First-principles data

With HSE06+BSE, we obtain for Mg2BiSbO6 (R-3) a median optical excitation energy of 6.516 eV.
Calculations on BiZnMgSbN$_4$ (Pc) with HSE06 yield a median optical excitation energy of 5.496 eV.
Calculations on MgHg3Se2Te2 (Cmm2) with r²SCAN yield a median optical excitation energy of 3.062 eV.
With PBEsol, we obtain for Hf4Pt4AlInSb2 (I-4) a median optical excitation energy of 3.185 eV.
With r²SCAN, we obtain for Cu$_2$CaGeS$_4$ (I-42m) a median optical excitation energy of 5.407 eV.
Calculations on Y3GaO6 (Cmc21) (at 5 GPa) with PBEsol yield a median optical excitation energy of 9.148 eV.
With r²SCAN, we obtain for stannite Cu2ZnGeS4 (I-42m) (+1.5% shear strain between [001] and [100]) a median optical excitation energy of 5.111 eV, an E$_{strained}$ − E$_{unstrained}$ of 0.657 meV/atom and a shearing stress (τ) of 0.765 GPa.
Calculations on C5N4 (R3c) with r2SCAN+rVV10 yield a median optical excitation energy of 8.557 eV.
Calculations on scheelite-type lutetium orthovanadate (I4$_1$/a) (uniaxial strain ε = +3% along [110]) with PBEsol yield a median optical excitation energy of 6.485 eV, an E$_{strained}$ − E$_{unstrained}$ of 4.627 meV/atom and an axial stress under uniaxial loading (tensile positive) of 4.513 GPa.
Calculations on Mg2Cd2S3Se (Pmm2) with r²SCAN yield a median optical excitation energy of 6.639 eV.
Calculations on Pb$_5$GeO$_8$ (P-1) with LAK yield a median optical excitation energy of 5.609 eV.
With r2SCAN+rVV10, we obtain for GePt$_2$S$_4$Se$_2$ (P3m1) a median optical excitation energy of 3.050 eV.
Calculations on MgPb3S3Se (R3m) (+4.5% biaxial strain in the (0001) plane) with r²SCAN yield a median optical excitation energy of 3.563 eV, an E$_{strained}$ − E$_{unstrained}$ of 26.31 meV/atom and a mean in-plane stress (negative in compression) of 3.621 GPa.
Calculations on Sr$_2$OTe (P4/nmm) (pressure: 4 GPa) with MS2 yield a median optical excitation energy of 6.040 eV.
With HSE06+BSE, we obtain for Cd$_3$ZnS$_4$ (Pm) a median optical excitation energy of 5.443 eV.
Calculations on HgBaKSb (P4$_2$/mmc) with N12-SX yield a median optical excitation energy of 2.191 eV.